Calculated properties

PET-MAD-S 1.6 (machine-learned potential) predicts that HfTaVC₃ (space group C2/c, no. 15) has a lowest zone-center optical phonon frequency (negative if imaginary) of 72.77 1/cm.

MACE-MPA-0 (machine-learned potential) gives In₅ScN₆ (space group Pmm2, no. 25) (fixed In₅AlN₆ cell) a lowest zone-center optical phonon frequency (negative if imaginary) of 54.35 1/cm.

GGA-PBEsol gives MgZnO₂ (space group Pmc2₁, no. 26) (uniaxial strain ∥ [100]: -0.8%) a lowest zone-center optical phonon frequency (negative if imaginary) of 94.96 1/cm.

PET-MAD-S 1.6 (machine-learned potential) predicts that a two-dimensional structure of CaPb₃I₈ (in-plane εxx = εyy = +3%) has a lowest zone-center optical phonon frequency (negative if imaginary) of 22.44 1/cm.

r2SCAN meta-GGA gives GaYN₂ (space group P3m1, no. 156) a lowest zone-center optical phonon frequency (negative if imaginary) of 123.4 1/cm.

GFN1-xTB (tight binding) predicts that SiGe (space group P6̄m2, no. 187) (+2.4% (101̄0) biaxial strain) has a lowest zone-center optical phonon frequency (negative if imaginary) of 49.55 1/cm.

GGA-PBE gives ZnSiN₂ (zinc silicon nitride) (space group R3m, no. 160) (-0.8% (0001) biaxial strain) a lowest zone-center optical phonon frequency (negative if imaginary) of 163.0 1/cm.

GGA-PBE predicts that HfTaN2 (space group P4/nmm) has a lowest zone-center optical phonon frequency (negative if imaginary) of 56.33 1/cm.